DFT results

Formula; Space group; Case; Theory; Remark; Result
K2GeI4; I4/mmm; -; PBEsol; -; atomic volume 41.6 Å3/atom
tetragonal AlInB2N4; I-42m; -; HSE06; -; "calculated E_g^dir 4.211 eV; VRH shear modulus G 152.1 GPa; isotropic Young's modulus in the Voigt–Reuss–Hill (VRH) scheme 380.1 GPa; C11 377.9 GPa; C12 181.2 GPa; C13 171.6 GPa"
orthorhombic Ga4AlAsBi4; Imm2; keeping the Ga4AlAsSb4 lattice; PBEsol; -; DOS near E_F (about ±0.2 eV) 0.061 states/eV per atom
GdNaS2; R-3m; -; r2SCAN; -; maximum spin magnetic moment on a single atom 6.767 μB
trigonal Al2Ni3PdSc2; P3m1; -; PET-OMat-S (machine-learned potential); without LO-TO splitting; highest Γ-point phonon frequency 333 cm⁻¹
tetragonal Sn2IrFeLa; I-4m2; -; r2SCAN; not the ground state; "calculated density 9.258 g/cm3; nearest-neighbor distance averaged over all atoms 2.788 Å; cell parameter a 4.514 Å; cell parameter along the c axis 10.99 Å; mean bond length between the Sn site and its 4 nearest neighbours 2.609 Å"
rhombohedral CoMn3Ta2; R-3m; -; LDA; -; DOS near E_F (about ±0.2 eV) 1.075 states/eV per atom
orthorhombic Ni3NbTi2; Amm2; -; PBEsol; -; enthalpy of formation -0.08 eV per atom
tetragonal AlNi12Si3; P4/mmm; -; r2SCAN; -; calculated band-gap energy 0.00 eV
AuAl; P21/m; +1.5% uniaxial strain along [001], other dimensions held; HSE06; -; DOS near E_F (about ±0.2 eV) 0.206 states/eV per atom
tetragonal NiTa2; I4/mmm; keeping the Ta2Pt lattice; vdW-DF-C09; -; "DOS near E_F (about ±0.2 eV) 1.040 states/eV per atom; Fermi-surface average of v_F 3.656 10⁵ m/s"
monoclinic Ni4FeCo3; Cm; -; HSE06; -; net magnetization 1.51 μB/atom